{"compound": "IrO + Br⁻ channel of DEA to gaseous IrOBr", "method": "ωB97M-V//ωB97X-D3(BJ)", "remark": "not checked against measurements; unsure, as CCSD(T) disagrees; a ground state's spin is unsure", "thermodynamic threshold energy at 0 K [eV]": 0.08}
{"compound": "the gas-phase dissociative ionization e⁻ + GeH2Br → GeH2 + Br⁺ + 2 e⁻", "method": "r²SCAN-D4//ωB97X-D3(BJ)", "remark": "not checked against measurements", "thermodynamic threshold energy at 0 K [eV]": 14.55}
{"compound": "Zr(OH)₃ + Cl⁻ channel of DEA to gaseous ZrCl(OH)₃", "method": "B2GP-PLYP-D3(BJ)//ωB97X-D3(BJ)", "remark": "not checked against measurements", "thermodynamic threshold energy at 0 K [eV]": 1.65}
{"compound": "gas-phase dissociative ionization e⁻ + GaCl(OiPr) → GaCl⁺ + OiPr + 2 e⁻", "method": "PBE0-D3(BJ)//ωB97X-D3(BJ)", "remark": "not checked against measurements", "thermodynamic threshold energy at 0 K [eV]": 11.32}